DFT results

InGaZnO4 in the amorphous state, O atom (neighbours Ga at 1.82 Å (which has 5 O), Zn at 1.94 Å (4 O), In at 2.09 Å (5 O); 2.69 Å from the defect) at an O vacancy holding one H (charge -1; as H on metal; the missing O was bonded to 2 In and 2 Zn; nearest metals Zn at 1.6 Å, Zn at 2.2 Å, In at 2.3 Å, In at 2.6 Å and Zn at 3.1 Å) by r²SCAN ΔSCF (remark: not checked against measurements; a learned potential made the glass; it may ionize in a larger cell; metals trap two of the electrons, and in HSE06 such forms are almost never as stable as charge +1; includes a lasting rearrangement of the glass; without the cell's charged background, about 0.2 eV higher per unit of positive charge) → O 1s XPS binding energy shift vs. the mean over O atoms in the defect-free film -0.50 eV